hexagonal CrAs (space group P63/mmc) by r2SCAN => formation energy from the elements -0.40 eV/atom
tetragonal Na7AsTe2 (space group I4/mmm) by r2SCAN => calculated VBM–CBM gap 1.07 eV